First-principles data

## Cl4KTl (I4_1/a), +1.5% biaxial strain in the (100) plane
PBEsol results
energy relative to the unstrained cell: 0.501 meV/atom
mean in-plane stress, positive in tension: 0.236 GPa

## CPb2Sn (Ama2), +0.5% biaxial strain in the (001) plane
PET-OMAD-S (machine-learned potential) results
energy relative to the unstrained cell: 0.367 meV/atom
mean in-plane stress, positive in tension: 0.454 GPa

## Ba2GeO6Sn (P4/mmm), +1.2% biaxial strain in the (001) plane
rigid-ion Morse (force field) results
energy relative to the unstrained cell: 2.908 meV/atom
mean in-plane stress, positive in tension: 2.921 GPa

## C8H16N2O8S2 (P-1), -1.5% uniaxial strain along [001], other dimensions held
r2SCAN+D3(BJ) results
energy relative to the unstrained cell: 0.159 meV/atom
uniaxial stress, positive in tension: -0.484 GPa

## Cu6TaTe8V (P-4m2), +3% biaxial strain in the (110) plane
MACE-MPA-0 (machine-learned potential) results
energy relative to the unstrained cell: 8.800 meV/atom
mean in-plane stress, positive in tension: 1.688 GPa

## Ge3V5 (P6_3/mcm), +3% biaxial strain in the (0001) plane
CHGNet 0.3.0 (machine-learned potential) results
energy relative to the unstrained cell: 13.13 meV/atom
mean in-plane stress, positive in tension: 4.958 GPa

## CrP4V3 (Pm), -1% biaxial strain in the (001) plane
PBEsol results
energy relative to the unstrained cell: 2.599 meV/atom
mean in-plane stress, positive in tension: -3.224 GPa

## BaCuH6Ti (F-43m), +0.5% uniaxial strain along [111]
PET-OMat-S (machine-learned potential) results
energy relative to the unstrained cell: 0.086 meV/atom
uniaxial stress, positive in tension: 0.426 GPa

## CoCu3Sc4 (P4/mmm), -2.4% biaxial strain in the (001) plane
MACE-MPA-0 (machine-learned potential) results
energy relative to the unstrained cell: 9.012 meV/atom
mean in-plane stress, positive in tension: -3.586 GPa

## Ag2Au4Cd3 (C2/m), -2.4% biaxial strain in the (010) plane
HSE12s results
remark: doubtful: the k-mesh, or the interpolation on it, may be too coarse
energy relative to the unstrained cell: 10.73 meV/atom
mean in-plane stress, positive in tension: -2.623 GPa

## indium sulphide (In2S3) (R-3c), +1.5% uniaxial strain along [0001]
PET-OMat-S (machine-learned potential) results
energy relative to the unstrained cell: 1.220 meV/atom
uniaxial stress, positive in tension: 1.154 GPa

## sodium lanthanum titanate (NaLaTi2O6) (P4/mmm), +0.8% uniaxial strain along [110]
MACE-MPA-0 (machine-learned potential) results
energy relative to the unstrained cell: 0.589 meV/atom
uniaxial stress, positive in tension: 1.976 GPa